Computed values

[SevenNet-l3i5 (machine-learned potential)] CrMnMoV (No. 131): shear modulus (Hill average) = 72.05 GPa, Young's modulus (Hill average) = 195.5 GPa, elastic constant C11 = 337.8 GPa, elastic constant C12 = 153.4 GPa, elastic constant C13 = 194.5 GPa, elastic constant C33 = 291.5 GPa
[EAM (force field)] Fe2Ni7 (No. 162): shear modulus (Hill average) = 71.20 GPa, Young's modulus (Hill average) = 186.5 GPa, Poisson's ratio (Hill average) = 0.309, longitudinal speed of sound in a polycrystal = 5.434 km/s, transverse speed of sound in a polycrystal = 2.855 km/s, elastic Debye temperature = 426.9 K
[DFT (LDA)] SnSO3 (P21/m) (remark: doubtful: the cell is unstable against strain in DFT): shear modulus (Hill average) = 26.17 GPa, Young's modulus (Hill average) = 70.28 GPa, Poisson's ratio (Hill average) = 0.343, longitudinal speed of sound in a polycrystal = 4.704 km/s, transverse speed of sound in a polycrystal = 2.300 km/s, elastic Debye temperature = 324.3 K
[SevenNet-0 (machine-learned potential)] Fe3Pt2PdNi6 (Pmm2): shear modulus (Hill average) = 48.72 GPa, Young's modulus (Hill average) = 132.4 GPa, Poisson's ratio (Hill average) = 0.358, longitudinal speed of sound in a polycrystal = 4.388 km/s, transverse speed of sound in a polycrystal = 2.061 km/s, elastic Debye temperature = 299.5 K
[MACE-MPA-0 (machine-learned potential)] CdFe2Si (No. 123): shear modulus (Hill average) = 48.70 GPa, Young's modulus (Hill average) = 121.7 GPa, elastic constant C11 = 113.5 GPa, elastic constant C12 = 47.04 GPa, elastic constant C13 = 71.29 GPa, elastic constant C33 = 138.2 GPa
[SevenNet-0 (machine-learned potential)] IrSe3Y4 (No. 65): shear modulus (Hill average) = 30.32 GPa, Young's modulus (Hill average) = 79.54 GPa, Poisson's ratio (Hill average) = 0.312, longitudinal speed of sound in a polycrystal = 4.110 km/s, transverse speed of sound in a polycrystal = 2.150 km/s, elastic Debye temperature = 245.4 K
[SevenNet-0 (machine-learned potential)] Zn4SSeTe2 (C2/m): shear modulus (Hill average) = 21.26 GPa, Young's modulus (Hill average) = 57.98 GPa, Poisson's ratio (Hill average) = 0.363, longitudinal speed of sound in a polycrystal = 4.000 km/s, transverse speed of sound in a polycrystal = 1.854 km/s, elastic Debye temperature = 225.1 K
[DFT-r2SCAN] BaPbTe2 (No. 123): shear modulus (Hill average) = 18.52 GPa, Young's modulus (Hill average) = 47.21 GPa, elastic constant C11 = 61.03 GPa, elastic constant C12 = 35.24 GPa, elastic constant C13 = 9.50 GPa